At the scalar-relativistic r2SCAN level, the O + Te system (two neutral atoms in free space) (lowest electronic state found) shows a HOMO energy at 1.1 Å of -4.78 eV, a HOMO energy at 1.2 Å of -4.85 eV, a HOMO energy at 1.3 Å of -5.02 eV, a HOMO energy at 1.4 Å of -5.23 eV, a HOMO energy at 1.5 Å of -5.46 eV and a HOMO energy at 1.6 Å of -5.70 eV. According to scalar-relativistic r2SCAN, a single gas-phase pair of neutral P atoms (lowest electronic state found) has a HOMO energy at 0.125 Å of -4.89 eV, a HOMO energy at 0.15 Å of -5.46 eV, a HOMO energy at 0.2 Å of -6.08 eV, a HOMO energy at 0.25 Å of -6.23 eV, a HOMO energy at 0.3 Å of -6.95 eV and a HOMO energy at 0.35 Å of -7.11 eV. At the scalar-relativistic r2SCAN level, the Co + W system (two neutral atoms in free space) (lowest electronic state found) shows a HOMO energy at 0.3 Å of -5.62 eV, a HOMO energy at 0.35 Å of -7.18 eV, a HOMO energy at 0.4 Å of -5.64 eV, a HOMO energy at 0.45 Å of -4.99 eV, a HOMO energy at 0.5 Å of -4.47 eV and a HOMO energy at 0.6 Å of -4.01 eV. At the scalar-relativistic r2SCAN level, an isolated pair of neutral Li and Sr atoms (lowest electronic state found) shows a HOMO energy at 0.8 Å of -2.86 eV, a HOMO energy at 0.9 Å of -2.76 eV, a HOMO energy at 1 Å of -2.72 eV, a HOMO energy at 1.1 Å of -2.72 eV, a HOMO energy at 1.2 Å of -2.73 eV and a HOMO energy at 1.3 Å of -2.75 eV. At the scalar-relativistic r2SCAN level, the Be + Au system (two neutral atoms in free space) (lowest electronic state found) shows a HOMO energy at 1 Å of -4.03 eV, a HOMO energy at 1.1 Å of -4.08 eV, a HOMO energy at 1.2 Å of -4.16 eV, a HOMO energy at 1.3 Å of -4.25 eV, a HOMO energy at 1.4 Å of -4.35 eV and a HOMO energy at 1.5 Å of -4.45 eV. According to scalar-relativistic r2SCAN, the Ti + Rb system (two neutral atoms in free space) (lowest electronic state found) has a HOMO energy at 1.2 Å of -3.54 eV, a HOMO energy at 1.3 Å of -3.51 eV, a HOMO energy at 1.4 Å of -3.31 eV, a HOMO energy at 1.5 Å of -3.19 eV, a HOMO energy at 1.6 Å of -3.07 eV and a HOMO energy at 1.8 Å of -2.94 eV. At the scalar-relativistic r2SCAN level, a single gas-phase pair of neutral Rb atoms (lowest electronic state found) shows a HOMO energy at 1.3 Å of -2.62 eV, a HOMO energy at 1.4 Å of -3.52 eV, a HOMO energy at 1.5 Å of -3.20 eV, a HOMO energy at 1.6 Å of -3.01 eV, a HOMO energy at 1.8 Å of -2.83 eV and a HOMO energy at 2 Å of -2.75 eV. According to scalar-relativistic r2SCAN, the Pd + Bi system (two neutral atoms in free space) (lowest electronic state found) has a HOMO energy at 1.5 Å of -4.95 eV, a HOMO energy at 1.6 Å of -4.80 eV, a HOMO energy at 1.8 Å of -4.53 eV, a HOMO energy at 2 Å of -4.54 eV, a HOMO energy at 2.2 Å of -4.63 eV and a HOMO energy at 2.4 Å of -4.75 eV. At the scalar-relativistic r2SCAN level, an isolated pair of neutral Au and Pb atoms (lowest electronic state found) shows a HOMO energy at 1 Å of -6.11 eV, a HOMO energy at 1.1 Å of -5.78 eV, a HOMO energy at 1.2 Å of -5.01 eV, a HOMO energy at 1.3 Å of -4.80 eV, a HOMO energy at 1.4 Å of -5.14 eV and a HOMO energy at 1.5 Å of -4.84 eV. According to scalar-relativistic r2SCAN, the He + F system (two neutral atoms in free space) (lowest electronic state found) has a HOMO energy at 0.25 Å of -2.92 eV, a HOMO energy at 0.3 Å of -2.99 eV, a HOMO energy at 0.35 Å of -3.06 eV, a HOMO energy at 0.4 Å of -3.11 eV, a HOMO energy at 0.45 Å of -3.14 eV and a HOMO energy at 0.5 Å of -3.17 eV. According to scalar-relativistic r2SCAN, the Zn + As system (two neutral atoms in free space) (lowest electronic state found) has a HOMO energy at 0.6 Å of -2.10 eV, a HOMO energy at 0.7 Å of -2.07 eV, a HOMO energy at 0.8 Å of -6.48 eV, a HOMO energy at 0.9 Å of -6.97 eV, a HOMO energy at 1 Å of -6.55 eV and a HOMO energy at 1.1 Å of -6.47 eV. At the scalar-relativistic r2SCAN level, an isolated pair of neutral Be and Cl atoms (lowest electronic state found) shows a HOMO energy at 0.3 Å of -2.44 eV, a HOMO energy at 0.35 Å of -1.28 eV, a HOMO energy at 0.4 Å of -1.42 eV, a HOMO energy at 0.45 Å of -1.52 eV, a HOMO energy at 0.5 Å of -1.59 eV and a HOMO energy at 0.6 Å of -1.62 eV. According to scalar-relativistic r2SCAN, the S + Rb system (two neutral atoms in free space) (lowest electronic state found) has a HOMO energy at 1.1 Å of -2.54 eV, a HOMO energy at 1.2 Å of -2.51 eV, a HOMO energy at 1.3 Å of -2.50 eV, a HOMO energy at 1.4 Å of -2.51 eV, a HOMO energy at 1.5 Å of -2.56 eV and a HOMO energy at 1.6 Å of -2.35 eV. According to scalar-relativistic r2SCAN, the La + Hg system (two neutral atoms in free space) (lowest electronic state found) has a HOMO energy at 2.6 Å of -3.34 eV, a HOMO energy at 2.8 Å of -3.37 eV and a HOMO energy at 3 Å of -3.40 eV. At the scalar-relativistic r2SCAN level, the Ga + Ru system (two neutral atoms in free space) (lowest electronic state found) shows a HOMO energy at 0.3 Å of -4.34 eV, a HOMO energy at 0.35 Å of -5.16 eV, a HOMO energy at 0.4 Å of -5.72 eV, a HOMO energy at 0.45 Å of -4.97 eV, a HOMO energy at 0.5 Å of -4.26 eV and a HOMO energy at 0.6 Å of -4.33 eV. According to scalar-relativistic r2SCAN, the Ca + Co system (two neutral atoms in free space) (lowest electronic state found) has a HOMO energy at 1.8 Å of -3.42 eV and a HOMO energy at 2 Å of -3.15 eV. At the scalar-relativistic r2SCAN level, the Mo + I system (two neutral atoms in free space) (lowest electronic state found) shows a HOMO energy at 1.4 Å of -4.17 eV, a HOMO energy at 1.5 Å of -4.01 eV, a HOMO energy at 1.6 Å of -4.28 eV, a HOMO energy at 1.8 Å of -4.22 eV, a HOMO energy at 2 Å of -4.38 eV and a HOMO energy at 2.2 Å of -4.64 eV. At the scalar-relativistic r2SCAN level, the H + Ni system (two neutral atoms in free space) (lowest electronic state found) shows a HOMO energy at 0.6 Å of -5.86 eV, a HOMO energy at 0.7 Å of -5.78 eV, a HOMO energy at 0.8 Å of -5.65 eV, a HOMO energy at 0.9 Å of -5.49 eV, a HOMO energy at 1 Å of -5.33 eV and a HOMO energy at 1.1 Å of -5.18 eV. According to scalar-relativistic r2SCAN, the H + In system (two neutral atoms in free space) (lowest electronic state found) has a HOMO energy at 0.05 Å of -4.35 eV, a HOMO energy at 0.07 Å of -4.34 eV, a HOMO energy at 0.1 Å of -4.31 eV, a HOMO energy at 0.125 Å of -4.29 eV, a HOMO energy at 0.15 Å of -4.29 eV and a HOMO energy at 0.2 Å of -4.28 eV. According to scalar-relativistic r2SCAN, an isolated pair of neutral H and Ba atoms (lowest electronic state found) has a HOMO energy at 0.6 Å of -2.84 eV, a HOMO energy at 0.7 Å of -2.89 eV, a HOMO energy at 0.8 Å of -2.89 eV, a HOMO energy at 0.9 Å of -2.85 eV, a HOMO energy at 1 Å of -2.81 eV and a HOMO energy at 1.1 Å of -2.79 eV. According to scalar-relativistic r2SCAN, the Zr + Pb system (two neutral atoms in free space) (lowest electronic state found) has a HOMO energy at 0.8 Å of -4.35 eV, a HOMO energy at 0.9 Å of -4.32 eV, a HOMO energy at 1 Å of -4.31 eV, a HOMO energy at 1.1 Å of -4.26 eV, a HOMO energy at 1.2 Å of -4.18 eV and a HOMO energy at 1.3 Å of -4.12 eV. At the scalar-relativistic r2SCAN level, the Ni + Au system (two neutral atoms in free space) (lowest electronic state found) shows a HOMO energy at 1.4 Å of -4.07 eV, a HOMO energy at 1.5 Å of -3.98 eV, a HOMO energy at 1.6 Å of -4.07 eV, a HOMO energy at 1.8 Å of -4.04 eV, a HOMO energy at 2 Å of -4.09 eV and a HOMO energy at 2.2 Å of -4.51 eV. According to scalar-relativistic r2SCAN, the N + Ar system (two neutral atoms in free space) (lowest electronic state found) has a HOMO energy at 2.4 Å of -7.80 eV, a HOMO energy at 2.6 Å of -8.25 eV, a HOMO energy at 2.8 Å of -8.53 eV and a HOMO energy at 3 Å of -8.70 eV. At the scalar-relativistic r2SCAN level, a single gas-phase pair of neutral Cr atoms (lowest electronic state found) shows a HOMO energy at 0.2 Å of -3.13 eV, a HOMO energy at 0.25 Å of -5.72 eV, a HOMO energy at 0.3 Å of -5.78 eV, a HOMO energy at 0.35 Å of -5.38 eV, a HOMO energy at 0.4 Å of -4.95 eV and a HOMO energy at 0.45 Å of -5.14 eV. At the scalar-relativistic r2SCAN level, the Si + Cu system (two neutral atoms in free space) (lowest electronic state found) shows a HOMO energy at 1.1 Å of -5.55 eV, a HOMO energy at 1.2 Å of -5.30 eV, a HOMO energy at 1.3 Å of -5.13 eV, a HOMO energy at 1.4 Å of -4.99 eV, a HOMO energy at 1.5 Å of -4.82 eV and a HOMO energy at 1.6 Å of -4.72 eV. At the scalar-relativistic r2SCAN level, the Ca + Ba system (two neutral atoms in free space) (lowest electronic state found) shows a HOMO energy at 0.7 Å of -3.63 eV, a HOMO energy at 0.8 Å of -3.76 eV, a HOMO energy at 0.9 Å of -3.70 eV, a HOMO energy at 1 Å of -3.39 eV, a HOMO energy at 1.1 Å of -3.24 eV and a HOMO energy at 1.2 Å of -3.60 eV. At the scalar-relativistic r2SCAN level, the Rh + Re system (two neutral atoms in free space) (lowest electronic state found) shows a HOMO energy at 1.5 Å of -3.98 eV, a HOMO energy at 1.6 Å of -4.02 eV, a HOMO energy at 1.8 Å of -4.11 eV, a HOMO energy at 2 Å of -3.87 eV and a HOMO energy at 2.2 Å of -4.28 eV. According to scalar-relativistic r2SCAN, the Zr + Ba system (two neutral atoms in free space) (lowest electronic state found) has a HOMO energy at 2.4 Å of -2.43 eV and a HOMO energy at 2.6 Å of -2.92 eV. According to scalar-relativistic r2SCAN, the I + Ta system (two neutral atoms in free space) (lowest electronic state found) has a HOMO energy at 0.9 Å of -4.28 eV, a HOMO energy at 1 Å of -4.43 eV, a HOMO energy at 1.1 Å of -4.60 eV, a HOMO energy at 1.2 Å of -4.45 eV, a HOMO energy at 1.3 Å of -3.67 eV and a HOMO energy at 1.4 Å of -3.55 eV. According to scalar-relativistic r2SCAN, an isolated pair of neutral K and Rh atoms (lowest electronic state found) has a HOMO energy at 2 Å of -2.65 eV and a HOMO energy at 2.2 Å of -3.41 eV. At the scalar-relativistic r2SCAN level, the Ga + Cs system (two neutral atoms in free space) (lowest electronic state found) shows a HOMO energy at 1.3 Å of -3.45 eV, a HOMO energy at 1.4 Å of -3.44 eV, a HOMO energy at 1.5 Å of -3.40 eV, a HOMO energy at 1.6 Å of -3.35 eV, a HOMO energy at 1.8 Å of -3.19 eV and a HOMO energy at 2 Å of -3.02 eV. At the scalar-relativistic r2SCAN level, the Li + Cd system (two neutral atoms in free space) (lowest electronic state found) shows a HOMO energy at 1.4 Å of -3.03 eV, a HOMO energy at 1.5 Å of -2.93 eV, a HOMO energy at 1.6 Å of -2.83 eV, a HOMO energy at 1.8 Å of -2.65 eV, a HOMO energy at 2 Å of -2.91 eV and a HOMO energy at 2.2 Å of -2.95 eV.